Computed values

free-standing (110) slab of tetragonal (P42/nmc) Hf0.5Zr0.5O2 with 6 cation layers, hkl for a 3.6 × 3.6 × 5.2 Å cell, Hf/Zr planes alternating, 1 × (O → NH) per face per 26 Å²
functional: r2SCAN+rVV10
remark: not checked against measurements; it may have no barrier to the lower form; only metastable
E_surf (mean of both faces, relative to the crystal and free NH3 and H2O at 0 K): 2.73 J m-2
energy with respect to the bulk monoclinic (P21/c) phase and isolated NH3 and H2O molecules at 0 K: 839.8 meV per cation
E(products) − E(reactants) per O replaced by NH when the bare slab reacts with NH3 and liberates H2O: 0.880 eV
ΔE above the lowest-energy configuration found for the same film: 139 meV per cation